SrZr(BO3)2 [R-3] by DFT-PBE → ρ_calc 3.92 g/cm3, ΔE vs. competing phases -8 meV atom⁻¹, E_coh 6.84 eV atom⁻¹
PbFCl-type FISr by DD-r²SCANH with spin-orbit coupling → DD-r²SCANH E_g(min. direct) − E_g(fundamental) 0.00 eV
orthorhombic Li3S4Sb [Pmn21, no. 31] by DFT-PBE → ρ_calc 2.51 g/cm3, ΔE vs. competing phases -11 meV atom⁻¹, E_coh 3.33 eV atom⁻¹
tetragonal As2Ca4SrTe [I4/mcm, no. 140] by DFT-PBE → ρ_calc 3.62 g/cm3, ΔE vs. competing phases 76 meV atom⁻¹, E_coh 3.30 eV atom⁻¹, DOS at the Fermi level 0.19 per eV per atom
PrMnCo4 [F-43m] by DFT-r2SCAN → ρ_calc 8.14 g/cm3, DOS at the Fermi level 1.18 per eV per atom
spinel CdS4Sc2 by r²SCAN+rVV10 → net magnetic moment μ 0.00 Bohr magnetons per atom
orthorhombic C2Cr2V [Cmcm, no. 63] by DFT-PBE → modulus of rigidity 94 GPa, elastic modulus (E) 254 GPa
rhombohedral NiS6Zr3 [R-3, no. 148] by DFT-r2SCAN → mean atomic volume 19.7 Å3/atom
cubic Ba2IrNiO6 [Fm-3m, no. 225] by DFT-PBE → formation energy per atom -1.61 eV atom⁻¹
tetragonal CsLiPbTe2 [I-4m2, no. 119] by DFT-r2SCAN → mean atomic volume 40.3 Å3/atom
trigonal InLiSe2 [P-3m1, no. 164] by HSEsol → net magnetic moment μ 0.00 Bohr magnetons per atom
monoclinic B2Be3O6 [C2, no. 5] by DFT-r2SCAN → formation energy per atom -2.73 eV atom⁻¹ [measured: B2Be3O6 (phase not stated): formation enthalpy = -3105 kJ/mol (298 K)]
MnPdBi [F-43m] by DFT-r2SCAN → net magnetic moment μ 1.43 Bohr magnetons per atom
rhombohedral O3TiY [R3c, no. 161] by DFT-r2SCAN → formation energy per atom -3.48 eV atom⁻¹
rhombohedral Mn4NiO8 [R-3m, no. 166] by r²SCAN+rVV10 → maximum on-site magnetic moment 4.05 μB, magnetization 0.49 T, min(E_non-FM) − E_FM -73 meV per magnetic atom
hexagonal As2SSr3 [P-62m, no. 189] by DFT-PBE → formation energy per atom -1.33 eV atom⁻¹
dehydroxylated pyrophyllite (Al2Si4O11) [P-1] by r²SCAN+rVV10 → ρ_calc 2.62 g/cm3, ΔE vs. competing phases 55 meV atom⁻¹, E_coh 6.52 eV atom⁻¹
As2O3 [P-3m1] by DFT-PBE → calculated min. direct gap 1.68 eV [measured: As2O3 (monoclinic, P21/c): band gap = 4.0 eV]
Gd2OsH6 [Fm-3m] by DFT-r2SCAN → net magnetic moment μ 1.72 Bohr magnetons per atom
tetragonal ClLuO [P4/nmm, no. 129] by DFT-HSE06 → calculated min. direct gap 6.54 eV
hexagonal CuNaSe [P63mc, no. 186] by DFT-r2SCAN → ρ_calc 4.06 g/cm3, ΔE vs. competing phases 93 meV atom⁻¹, E_coh 3.17 eV atom⁻¹
tetragonal BeCo4Mn2Zn [P4/mmm, no. 123] by DFT-r2SCAN → maximum on-site magnetic moment 3.16 μB, magnetization 1.38 T, absolute value of the spin polarization at E_F 61 %, min(E_non-FM) − E_FM 24 meV per magnetic atom
trigonal Br6MnNaW [P312, no. 149] by r²SCAN+U → ρ_calc 5.02 g/cm3, ΔE vs. competing phases 87 meV atom⁻¹
monoclinic Te4TiTl4 [P21/c, no. 14] by r²SCAN+rVV10 → formation energy per atom -0.49 eV atom⁻¹